Calculated properties

With HSE06 hybrid DFT, we obtain for Pb2Hg2S3Te (R3m) an energy of formation of -0.25 eV per atom.
With mBEEF, we obtain for LaAlTa2O8 (I-4) (remark: doubtful: it includes the strain energy of another functional's geometry) an energy of formation of -3.14 eV per atom.
With PBEsol+D3(BJ), we obtain for LiSb3O4Cl2 (Amm2) (remark: doubtful: it includes the strain energy of another functional's geometry) an energy of formation of -1.53 eV per atom.
With DFT (PBEsol), we obtain for Cs2PbCl4 (C2/m) an energy of formation of -1.68 eV per atom.